Simulation summary

With r2SCAN+rVV10, we obtain for the reaction [C2H3O2]* + CoCp2 → C5H5* + [C2H3O2]Co(C5H5) (CoCp2 = bis(cyclopentadienyl)cobalt) at a full inhibitor layer of acetic acid (bound by AcOH + OH* → C2H3O2* + H2O; 3.4 per nm²), less one molecule per cell, on amorphous SiO2 with 4.1 OH per nm² (1.45 nm² cell) (remark: not checked against measurements; a higher saddle may lie on the way; from a constrained structure, not a true saddle; one patch of a glass that a learned potential made; the slab has a lower form) an apparent barrier (transition state vs. separated reactants) of 1.55 eV and a transition-state energy relative to the adsorbed state of 2.16 eV.
Calculations on the reaction Ru(EtCp)2 → C14H17Ru* + H* (by C-H scission; Ru(EtCp)2 = bis(ethylcyclopentadienyl)ruthenium) at a full inhibitor layer of trichloro(propyl)silane (bound by Si(nPr)Cl3 → SiC3H7Cl* + 2 Cl*; 1.3 per nm²) on clean ruthenium (0001) surface (surface cell area 1.57 nm²) with optB88-vdW//r2SCAN+rVV10 (remark: not checked against measurements; from a constrained structure, not a true saddle; the inhibitors move aside, over an unknown barrier) yield an apparent barrier (transition state vs. separated reactants) of -0.93 eV, a transition-state energy relative to the adsorbed state of 0.55 eV and an E$_{TS}$(inhibited) − E$_{TS}$(uninhibited), each at its best site of 0.75 eV.